Simulation summary

ScZrN2 (space group R-3m) / r2SCAN meta-GGA / ΔH_f: -2.10 eV per atom